{"formula": "otherwise H-covered Si(110)", "case": "reaction H2O(g) → OH* + H* (dissociative adsorption) at two bonded surface atoms (bare Si and bare Si), 1.25 nm² cell", "xc": "transition-state theory on HSE06-D3(BJ)//r2SCAN+rVV10 with a CCSD(T) cluster correction", "remark": "r2SCAN+rVV10 missed its lab check on barriers", "log10 of the rate of crossing the barrier in s⁻¹ (from the gas at 1 Torr, per free site, 400 °C)": 3.5, "log10 of the rate of crossing the barrier in s⁻¹ (from the gas at 1 Torr, per free site, 600 °C)": 3.2, "log10 of the rate of crossing the barrier in s⁻¹ (from the gas at 1 Torr, per free site, 800 °C)": 3.0, "log10 of the rate of crossing the barrier in s⁻¹ (from the gas at 1 Torr, per free site, 1000 °C)": 3.0, "log10 of the rate constant of crossing the barrier in s⁻¹ (from the adsorbed state, 400 °C)": 8.7, "log10 of the rate constant of crossing the barrier in s⁻¹ (from the adsorbed state, 600 °C)": 9.6}